First-principles data

[scalar-relativistic CCSD(T)] free pair of neutral scandium and iodine atoms, most stable electronic state found, E = 0 for the dissociated atoms (remark: not checked against measurements): interaction energy at a separation of 1.3 Å = 59.31 eV, interaction energy at a separation of 1.4 Å = 41.24 eV, interaction energy at a separation of 1.5 Å = 28.21 eV, interaction energy at a separation of 1.6 Å = 18.50 eV, interaction energy at a separation of 1.8 Å = 6.801 eV, interaction energy at a separation of 2 Å = 0.975 eV
[scalar-relativistic LDA] free pair of neutral molybdenum and technetium atoms, most stable electronic state found, E = 0 for the dissociated atoms (remark: not checked against measurements): interaction energy at a separation of 0.7 Å = 870.7 eV, interaction energy at a separation of 0.8 Å = 513.6 eV, interaction energy at a separation of 0.9 Å = 298.0 eV, interaction energy at a separation of 1 Å = 172.8 eV, interaction energy at a separation of 1.1 Å = 99.90 eV, interaction energy at a separation of 1.2 Å = 56.36 eV
[scalar-relativistic PBE0] free pair of neutral chlorine and calcium atoms, most stable electronic state found, E = 0 for the dissociated atoms (remark: not checked against measurements): interaction energy at a separation of 0.15 Å = 11741.2 eV, interaction energy at a separation of 0.2 Å = 6742.3 eV, interaction energy at a separation of 0.25 Å = 4313.0 eV, interaction energy at a separation of 0.3 Å = 2937.4 eV, interaction energy at a separation of 0.35 Å = 2016.6 eV, interaction energy at a separation of 0.4 Å = 1430.1 eV
[scalar-relativistic r²SCAN] free pair of neutral zinc and palladium atoms, most stable electronic state found, E = 0 for the dissociated atoms (remark: not checked against measurements): interaction energy at a separation of 0.3 Å = 8662.9 eV, interaction energy at a separation of 0.35 Å = 5810.4 eV, interaction energy at a separation of 0.4 Å = 4033.0 eV, interaction energy at a separation of 0.45 Å = 2906.2 eV, interaction energy at a separation of 0.5 Å = 2103.1 eV, interaction energy at a separation of 0.6 Å = 1096.7 eV